Simulation summary

La5InSe4 [#87], (100) facet, thickness t = 9.7 Å / DFT-HSE06 / calculated energy band gap 0.00 eV
Sc3S2 [#166], (11-20) facet, thickness t = 3.6 Å / HISS / calculated energy band gap 0.00 eV
LN-type ZnTiO3, Mo_Zn center, 1-in-8 replacement / vdW-DF2 (remark: doubtful: it includes the strain energy of another functional's geometry) / substitution energy E_sub 1.06 eV
ordered Ga0.5Al0.5N [#8], (010) facet, thickness t = 6.3 Å / rev-vdW-DF2 / calculated energy band gap 2.28 eV
HfZrCSb [#186], neutral V_Hf center, 32-atom supercell, referenced to the pure elements / PET-MAD-S 1.6 (machine-learned potential) / ΔEf 3.92 eV
Rb2NbF6 [#164] / SG4 / mean density of states in a window of roughly ±0.4 eV centred on EF 0.890 states/eV per atom
Zn5S3Se2 [Imm2], (100) surface, 7.7 Å film / Stillinger-Weber (force field) / E_surf 1.07 J/m2
ordered Ag2FeSnSe3.5S0.5 [#6] / PET-OMat-S (machine-learned potential) (remark: not the ground state) / S-wave velocity of the polycrystalline material 1.580 km/s / Debye temperature derived from elastic moduli 178.0 K